Simulation summary

Task: estimate the PBEsol (partly with r2SCAN force constants) + T-matrix and Boltzmann transport result for Co on C's site in 4H-SiC (P63mc) (4H polytype, quasi-cubic (k) C site, charge +1, Co relaxed off the site, like an interstitial beside a vacancy, no free-carrier scattering, 1e20 defects/cm³) (remark: the same calculation in r2SCAN missed its lab check on dopants that give free carriers; the defect's scattering is probably a little low; from a small supercell, whose images affect the defect strongly; rough, as a distortion around the defect is nearly unstable).
Answer: lattice thermal conductivity perpendicular to the c axis at 300 K 119 W/m-K and κ$_{L}$ ∥ c at 300 K 118 W/m-K